DFT results

reaction H₂* + O* → OH* + H* on Ru(0001); harmonic transition-state theory on optB88-vdW//rev-vdW-DF2 (remark: the same calculation in rev-vdW-DF2 missed its lab check on barriers); log10 of the forward rate constant in s⁻¹ (200 °C, per site at unit coverages): 1.1; log10 of the forward rate constant in s⁻¹ (300 °C, per site at unit coverages): 3.1; log10 of the forward rate constant in s⁻¹ (400 °C, per site at unit coverages): 4.5; log10 of the backward rate constant in s⁻¹ (300 °C, per site at unit coverages): 4.3
dissociation of adsorbed SiOH into adsorbed OH and Si on Mo(110); harmonic transition-state theory on r2SCAN+rVV10//rev-vdW-DF2 (remark: the same calculation in rev-vdW-DF2 missed its lab check on barriers); log10 of the forward rate constant in s⁻¹ (200 °C): 1.9; log10 of the forward rate constant in s⁻¹ (300 °C): 3.6; log10 of the forward rate constant in s⁻¹ (400 °C): 4.9; log10 of the backward rate constant in s⁻¹ (300 °C, per site at unit coverages): 1.9